* Al2AsB6P2Sb5 (Cm): PET-MAD-S 1.6 (machine-learned potential) bulk modulus 90 GPa
* Cd4S4SeZn (P1): SevenNet-0+D3(BJ) (machine-learned potential) bulk modulus 60 GPa
* AsCTi2 (P6_3/mmc): PET-MAD-S 1.6 (machine-learned potential) bulk modulus 158 GPa
* Ba4Pd2STe (Imma): PET-OMAD-S+D3(BJ) (machine-learned potential) bulk modulus 44 GPa
* AsCaP (Pm): DFT-r2SCAN (remark: doubtful: the cells may differ in a second way, such as a distortion that only some of them made, so their differences needn't come from the stated change) bulk modulus 54 GPa
* Ag2Cl6KRb (P-1): SevenNet-l3i5 (machine-learned potential) (remark: doubtful: it relaxed to a cell whose proportions differ from the given one's by over 8%) bulk modulus 11 GPa
* Cd3Se2Te3Zn2 (R3m): Stillinger-Weber (force field) bulk modulus 51 GPa
* Ca2GeNi2 (C2/c): DFT-PBEsol bulk modulus 68 GPa
* GeMn2Se4 (I-42m): SevenNet-0 (machine-learned potential) (remark: not the ground state) bulk modulus 26 GPa
* Sc3Ru2Ni (P4/mmm): SevenNet-0 (machine-learned potential) bulk modulus 119 GPa
* Sc8Ta (I4/mmm): DFT-PBEsol bulk modulus 63 GPa
* Mg2ZnBN3 (I4/mmm): MACE-MPA-0 (machine-learned potential) bulk modulus 111 GPa
* Ca2Se4Si (Cmmm): PET-OMat-S (machine-learned potential) bulk modulus 39 GPa
* Ag8Ge (I4/mmm): PET-OMat-S (machine-learned potential) bulk modulus 84 GPa
* AlFeMn (P4/nmm): PET-OMat-S (machine-learned potential) bulk modulus 165 GPa
* GaInLa6Mn2S14 (P3): DFT-PBEsol (remark: not the ground state) bulk modulus 56 GPa
* Au13Cu2 (P-1): EAM (force field) bulk modulus 184 GPa
* Ge3MoPt2 (Pmc2_1): PET-MAD-S 1.6 (machine-learned potential) bulk modulus 156 GPa
* Rh3Ru4 (P6_3/m): DFT-PBEsol bulk modulus 325 GPa
* Cl6GeScTl (P312): PET-OMat-S (machine-learned potential) bulk modulus 16 GPa
* Se5Te (C2): DFT-PBEsol bulk modulus 32 GPa
* Ca2Cu9Sc (C2/m): MACE-MPA-0 (machine-learned potential) bulk modulus 79 GPa
* MgLa2FeSe5S (P1): MACE-MPA-0 (machine-learned potential) bulk modulus 39 GPa
* Fe6Ge2P (P-62m): DFT-PBEsol bulk modulus 206 GPa